DFT results

compound; symmetry; method; remark; bulk modulus [GPa]
CaAgCuSi2; I-4m2; AM05; -; 96
MgIn2Sc3Cu6; Immm; PET-OMat-S (machine-learned potential); -; 89
CaYCu2Ge2; P-3m1; PBEsol; -; 75
Nb2TaMo4; R3m; PBEsol; -; 242
CaLaPdAu; Amm2; MACE-MPA-0 (machine-learned potential); -; 55
GeBiTe3; R-3; rVV10; -; 27
CsLi2TeBr; I4mm; PBEsol; -; 14
Li2CuVS3Se; Cm; MACE-MPA-0 (machine-learned potential); -; 16
Ba3SrLi3AgAs4; Cm; r²SCAN; -; 42
Ta2Zr2Ru; I4/mmm; r²SCAN; doubtful: it relaxed to a cell whose proportions differ from the given one's by over 8%; 137
Pt2SnSiS2; P2_1; PBEsol; -; 145
BeOsGe; I4mm; N12; -; 233